Simulation summary

| Formula | Symmetry | System | Functional | Remark | Result |
|---|---|---|---|---|---|
| MoO2Cl2 adsorbed on Mo(321) already carrying 16.2 B adatoms per square nanometre | - | slab cell with a surface area of 1.11 nm² | rev-vdW-DF2 | it may split as it lands; the search may have missed a lower arrangement of the layer | nearest-neighbour Mo_ads–B_surf distance 2.25 angstrom; shortest bond between an Mo atom of the adsorbate and an Mo atom of the surface 2.81 angstrom; nearest-neighbour Cl_ads–Mo_surf distance 2.38 angstrom; nearest-neighbour O_ads–B_surf distance 1.38 angstrom; nearest-neighbour O_ads–Mo_surf distance 2.08 angstrom; longest Mo-Cl bond length in the adsorbate 2.50 angstrom |
| the gas-phase dissociative ionization e⁻ + WCl4(OiPr)2 → WCl3(OiPr)2 + Cl⁺ + 2 e⁻ | - | - | PBE0-D3(BJ)//ωB97X-D3(BJ) | not checked against measurements | 0 K thermochemical threshold energy 15.61 eV |
| oxygen vacancy near the a-Al2O3/a-SiO2 interface | - | 1.7 Å deep in a-SiO2, measured from interface 1 | TASK | one site in one model; the same calculation in HSE06 missed its lab check | +2/0 CTL referenced to the VBM of amorphous Al2O3 2.07 eV |
| monoclinic HfO2(-111) hydroxylated to 2.3 terminal OH/nm² and 2.3 bridging OH/nm², with 2.3 H2O/nm² | - | reaction O-H* + TiCl4 → O-TiCl3* + HCl (first ligand exchange), A_cell = 1.31 nm² | RPBE//r2SCAN+rVV10 | r2SCAN+rVV10 missed its lab check on barriers; a lower path may exist; other bonds change too | activation energy from the adsorbed state 0.50 eV; ΔE‡ relative to separated reactants 0.66 eV; Eb,rev from an intermediate state 0.74 eV; overall energy barrier including desorption (largest rise from any state to a subsequent one) 0.66 eV |
| Al3Nb | I4/mmm, #139 | Zn_{Al}, most favorable crystallographically distinct site | RPBE on r2SCAN geometries | not checked against measurements | solution energy of Zn relative to bulk Zn and bulk Al 0.36 eV |
| Al8SbAs7 | F-43m | Br on As's site, an ordered alloy, on the 24g site with 4 Al neighbours at a mean 2.47 Å | DFT-r2SCAN | - | shortest Br–Al separation, defect charge +2 2.73 angstrom; magnitude of the Br displacement from its lattice site for defect charge +2 0.03 angstrom; shortest Br–Al separation, defect charge 0 2.50 angstrom; magnitude of the Br displacement from its lattice site for defect charge 0 0.86 angstrom |
| ordered Mg0.125Zn0.875Se | F-43m, #216 | Sb_{Mg}, ordered phase of the alloy | DD-RSH-CAM | - | ZPL energy for electron capture by the +2 charge state 2.28 eV; lattice reorganization energy λ (e⁻ capture, initial q = +2) 0.45 eV; avg. phonon energy (e⁻ capture at q = +2) 25 meV; Huang–Rhys factor (lower bound) for electron capture in the +2 charge state 18.2; classical electron capture barrier ΔEb (initial charge +2) 1.86 eV; free-to-bound emission peak (radiative electron capture, initial q = +2) 1.83 eV |
| bare GaAs(110) following fluorine adsorption, 4.4 × 10¹⁴ cm⁻² F added | - | reaction 1/2 F2(g) → F(surface), 1.35 nm² slab cell | r2SCAN+rVV10 | this method missed its lab check on metals; a rebuilt layer, which a real surface needn't reach | cumulative average reaction energy up to this coverage, starting from zero -3.53 eV; average reaction energy from 3.0 per nm² to this coverage -3.31 eV |
| Zn_5 cluster on graphene | - | adsorbed without reacting with the surface | rev-vdW-DF2 | the same calculation in r2SCAN+rVV10 missed its lab check; a larger cell may hold a lower, longer shape | E(heaped or upright) − E(flat-lying) -0.29 eV |
| SiGe (F-43m) with Zn on 3.12% of the Si sites (7.3×10²⁰ cm⁻³) | - | ordered alloy, periodic array of neutral dopants, at the undoped r2SCAN lattice, no spin-orbit coupling | HSE06 on r2SCAN geometries | not checked against measurements | shift caused by doping in the lowest of the levels split from the top of the valence band -0.641 eV; share of the valence-band-edge spectral weight in the lowest split level 17 %; shift caused by doping in the second lowest of the levels split from the top of the valence band 0.314 eV; second-lowest-sublevel spectral weight of the split valence band edge Ev 82 % |
| aqueous conversion of [Ce(C6H4O2)2(H2O)4]⁻ (square antiprismatic, doublet, ligand bound by 4 phenolic O) to [Ce(C6H4O2)2(H2O)4]⁻ (dodecahedral, doublet, ligand bound by 4 phenolic O) | - | ligand, in any protonation state: catecholate | ωB97M-V/SMD//B3LYP-D4 with 12 explicit outer waters and a learned potential's vibrations | not checked against measurements; unsure by about 10 kJ/mol | ΔG⦵ at 25 °C 18.0 kJ mol⁻¹ |
| amorphous Ga2O3 | - | Ga atom (bonded to 4 O; 2.64 Å from the defect) at interstitial H (charge -1; as a hydroxyl; nearest metals Ga at 2.4 Å, Ga at 2.6 Å, Ga at 2.6 Å, Ga at 2.7 Å and Ga at 2.8 Å) | HSE06 on r2SCAN geometries | such values missed their lab check; a learned potential made the glass; metals trap two of the electrons; includes a lasting rearrangement of the glass | ⁷¹Ga quadrupole coupling C_Q (eQV_zz/h) -8.5 MHz |
| Si2N2O | Cmc21 | P on Si's site, net spin 1 μB at charge 0 and 0 μB at charge -1 | DFT-r2SCAN | one charge is never the lowest (negative U); it has rearranged away from the named sites | mass-weighted displacement ΔQ between charge states 0 and -1 7.01 amu^½ Å; peak atomic displacement for the 0/-1 charge-state pair 1.04 angstrom |
| Ga dangling bond (backed by two As and one O) with added F near the interface of Al2O3 on Ga-terminated GaAs(001) | - | 0.5 Å into GaAs from its cation-terminated (001) underside, which forms interface 2 with Al2O3 | DFT-HSE06 | one site in one model; the site was built around H, so may be tight; a lower structure may be missing; not checked against measurements | binding energy of F relative to a free F atom (positive if bound), charge state 0 before and after binding 5.44 eV; F binding energy Eb (free-atom reference, EF at the GaAs VBM, positive = bound) 4.57 eV; binding energy relative to an isolated F atom with the Fermi level at midgap of GaAs (positive = bound) 5.20 eV; Eb vs. free F atom (EF = Ec of GaAs, > 0 if bound) 5.24 eV |
| tetragonal SrTiO3 | I4/mcm | Co on Ti's site, charge -1, spin 2, about C1 symmetry, nucleus: Ti with 6 O at 1.84 to 2.04 Å, 3.87 Å from the atom with the most spin, mean of 3 alike | DD-PBE0 on HSE06 geometries | the ground state is unsure; some of the distortion may be the host's own | spin-up minus spin-down electron count in the atom's Voronoi cell 0.013 electrons |
| polar orthorhombic ZrO2 (space group Pca2_1) with 6.25% of the cations replaced by Y and 6.25% by V | - | all stresses relaxed to zero, one SQS model Zr28Y2V2O64, homogeneous (not domain-wall) switching with polar and spacer layers swapped | DFT-PBEsol | not checked against measurements | ferroelectric switching energy barrier 13.7 meV per formula unit; energy of the switched state referenced to the as-built state, dopants staying on the same sites 0.4 meV per formula unit; Ps along c (ΔP/2) 45.6 μC cm⁻² |
| β-Si3N4 | P6_3/m, #176 | (v_{N} + C_{N}) complex, first N site 3-coordinate by Si, mean 1.73 Å, second N site 3-coordinate by Si, mean 1.74 Å, spin-only moments 1 μB (charge +1) and 0 μB (charge 0), charge +1 in a higher-lying local minimum | HSE06 + one-dimensional multiphonon theory | one charge is never the lowest (negative U); one vibration describes it poorly; from an extrapolated curve; such values missed their lab check badly, and real capture can be far faster | direct multiphonon hole capture cross-section at 300 K, charge state 0 9.7e-15 cm²; direct multiphonon hole capture cross-section at 150 K, charge state 0 1.4e-14 cm²; direct multiphonon hole capture cross-section at 450 K, charge state 0 7.5e-15 cm²; hole capture coefficient Cp at 300 K by direct multiphonon capture, initial charge state 0 1.1e-07 cm³/s; Ea(σp) near 300 K, q = 0 before capture -0.02 eV |
| wurtzite GaN | P6_3mc, #186 | (F_{i} + In_{Ga}) complex, charge 0, spin 1/2, about C1 symmetry, nucleus: Ga with 4 N at 1.93 to 1.99 Å and 1 F at 2.01 Å, 1.99 Å from the atom with the most spin | DD-PBE0 on HSE06 geometries | this charge is never the stable one; the isotropic part lacks core polarization | ⁶⁹Ga isotropic hyperfine coupling -54.9 MHz; axial hyperfine coupling constant b of ⁶⁹Ga (with A∥ = a + 2b) -1.25 MHz |
| Ir | Fm-3m, #225 | cleavage fracture along a (111) sheet of H_i defects, H areal density 7.82 nm⁻², i.e. 1 per 2 in-plane primitive cells, uncharged cell, interlayer spacing 2.22 Å at the cut | DFT-r2SCAN | - | unrelaxed E_sep (opening δ = 0.25 Å) 0.451 J m-2; unrelaxed E_sep (opening δ = 0.39 Å) 0.868 J m-2; unrelaxed E_sep (opening δ = 0.45 Å) 1.050 J m-2; unrelaxed E_sep (opening δ = 0.65 Å) 1.615 J m-2; unrelaxed E_sep (opening δ = 0.9 Å) 2.170 J m-2; unrelaxed E_sep (opening δ = 1.4 Å) 2.824 J m-2 |
| bare (0001)-oriented rhenium surface | - | ordered monolayer of the thiol C10H5F17S (R-SH → RS* + ½ H2, R = 1H,1H,2H,2H-perfluorodecyl), coverage 2.54 molecules nm⁻², 1 per surface cell | optB88-vdW on rev-vdW-DF2 geometries | not checked against measurements | per-molecule reaction energy ΔEr (from the uncoated surface and gaseous reactant, ΔEr < 0 favorable) -2.94 eV |
| oxygen vacancy with 2 adjacent Hf replaced by 2 Al near the interface between amorphous HfO2 and amorphous InGaZnO4 | - | 5.7 Å deep in a-HfO2, measured from interface 1 | DFT-HSE06 | one site in one model; shallow levels aren't counted; the defect moves or rebonds away from this site; includes a wider rearrangement of the stack | thermodynamically stable charge state with EF at the valence band maximum of amorphous InGaZnO4 4 e; defect charge state with the Fermi level at the conduction band edge of amorphous InGaZnO4 0.00 e |
| Os | P6_3/mmc, #194 | N_{i}, ground-state configuration, N adjacent to 4 Os, N2 gas as the N reservoir | PBEsol on rescaled r2SCAN geometries | the same calculation in r2SCAN missed its lab check on heats of solution | heat of solution without zero-point correction 3.06 eV; E_sol incl. r2SCAN ZPE 3.13 eV |
| H interstitial near the amorphous ZrO2/amorphous Al2O3 interface | - | amorphous ZrO2 layer, 1.6 Å away from interface 2, bonded to 1 oxygen when the charge is +1 and to 2 zirconium when it is -1 | DFT-HSE06 | one site in one model; the H stays a proton, with its electrons on the stack's own atoms; this method missed its lab check | 91Zr isotropic hyperfine interaction at the main spin-bearing atom, charge state 0 36.0 MHz |
| α-cristobalite SiO2(101) at a hydroxyl coverage of 4.9 nm⁻² (one OH per silanol Si) | - | reaction O-H* + Nb(OEt)5 → O-Nb(OEt)4* + EtOH (first ligand exchange), A_cell = 1.63 nm² | r2SCAN+rVV10 | - | ZPE contribution to Ea (from the adsorbed state) -0.08 eV; change in zero-point energy from the separated reactants to the transition state -0.08 eV; ZPE correction to the pre-reaction adsorption energy 0.00 eV; zero-point energy correction to the reaction energy (separated reactants to separated products) 0.00 eV |
| CH3NCH(ads) → CH3NC(ads) + H(ads) on Si-terminated Mo5Si3(110) | - | - | harmonic transition-state theory on optB88-vdW//rev-vdW-DF2 | the same calculation in rev-vdW-DF2 missed its lab check on barriers; the barrier may be too low, as DFT didn't follow the whole path; a much lower path may exist | decadic logarithm of the forward rate coefficient in s⁻¹ at 200 °C 3.3; decadic logarithm of the forward rate coefficient in s⁻¹ at 300 °C 5.4; decadic logarithm of the forward rate coefficient in s⁻¹ at 400 °C 6.8; log10 of the reverse rate constant in s⁻¹ at 300 °C, per site at unit coverages 6.2 |
| amorphous In-Ga-Zn-O (In:Ga:Zn = 5:1:6) | - | Zn atom (with a share of the trapped electrons; neighbours O at 1.87, 2.04 and 2.10 Å; nearest metal In at 2.52 Å; 3.88 Å from the defect) at interstitial H (charge -1; as a hydroxyl; nearest metals Zn at 2.3 Å, Zn at 2.6 Å, In at 2.7 Å, In at 2.9 Å and In at 2.9 Å) | DFT-r2SCAN | not checked against measurements; a learned potential made the glass; it may ionize in a larger cell; metals trap two of the electrons, and in HSE06 such forms are almost never as stable as charge +1; includes a lasting rearrangement of the glass; without the cell's charged background, about 0.2 eV higher per unit of positive charge; with the core hole its sign may differ | initial-state chemical shift of the Zn 1s binding energy from its mean in the defect-free film 0.50 eV; initial-state Zn 1s core-level binding energy shift relative to the same atom in the defect-free structure 0.77 eV |
| Mg solute at the Σ13 (510)/[001] symmetrical tilt grain boundary of fcc Al | - | solute concentration at the boundary of 1 atom/1.22 nm² | RPBE | only its sign in r2SCAN was checked against measurements | solute-induced change in the work of separation per solute atom in the Rice-Wang model, lowest-energy site on either fracture surface (negative = embrittling) 0.20 eV |
| amorphous In-Ga-Zn-O (In:Ga:Zn = 1:1:2) | - | Zn atom (bonded to 4 O; 2.52 Å from the defect) at an O vacancy holding two H (charge +2; as one H on metal and a hydroxyl; the missing O was bonded to 2 In and 2 Zn; nearest metals Zn at 1.9 Å, In at 2.2 Å, In at 2.5 Å, Zn at 2.6 Å and Ga at 3.3 Å) | DFT-r2SCAN | such values missed their lab check; a learned potential made the glass | zinc-67 quadrupolar coupling C_Q 18.9 MHz; η (EFG) 0.76 |
| c-BN | - | (H_{i} + Be_{B}) complex, Cs-symmetric defect, net charge 0 | DFT-r2SCAN | - | length of the defect's H-N bond 1.016 angstrom; H···N distance from the defect H atom to the nearest acceptor it points toward 1.713 angstrom; length of the defect's Be-H bond 1.399 angstrom; total magnetic moment (spin contribution) 0 μ_B |
| Ga vacancy point defect near the junction of GaN(0001) and Al0.25Ga0.75N lattice-coherent with it in the plane | - | 3.6 Å into the GaN from interface 1 (Ga-face (0001) GaN against Al0.25Ga0.75N), site bonded to 4 N | DFT-HSE06 | one site in one model; this method missed its lab check | 14N isotropic hyperfine interaction at the main spin-bearing atom, charge state -2 38.3 MHz |
| amorphous InGaZnO4 with a surface OH density of 6.9 nm⁻² | - | those unreacted O-H bonds that were held in place (5 per cell) around the step O-H* + O-Si(SiCl3)Cl2* → (O)2Si(SiCl3)Cl* + HCl (earlier: Si2Cl6 binds at O-H and loses Cl as HCl; SiCl3 = trichlorosilyl), 1.2 nm² per periodic cell | finite-field PBEsol | not checked against measurements; one small patch, and a learned potential made the glass; another conformer than in r2SCAN+rVV10; each bond is taken as a local mode | ΣI_IR of their stretches (before the step, E ∥ surface normal) 102 km/mol |
| I41/amd TiO2 (anatase) as a freestanding (101) slab 6 cation layers thick | - | 2×1, bare, 1 Hf for Ti per cell (39 Å²), dopants in the topmost cation layer | r2SCAN+rVV10 | not checked against measurements | solution energy (taking up monoclinic HfO2 and giving off rutile TiO2) 0.486 eV per Hf; ΔE_vac(doped) − ΔE_vac(undoped) with ΔE_vac taken as dopant-side face minus far face 0.16 eV |